Q: What does HSE06 give for LaMoO4 [C2/c]?
A: The phonon mean free path at which the normalized cumulative κ_L reaches 0.5 (BTE with HSE06, T = 300 K) is 8.3 nm and the relative contribution of four-phonon processes to the scattering of heat-carrying modes at room temperature, from the Boltzmann transport equation with HSE06 is 12.5 %.

Q: What does HSE06 give for NiGeO3 [R-3]?
A: The phonon mean free path at which the normalized cumulative κ_L reaches 0.5 (BTE with HSE06, T = 300 K) is 66.5 nm and the relative contribution of four-phonon processes to the scattering of heat-carrying modes at room temperature, from the Boltzmann transport equation with HSE06 is 3.3 %.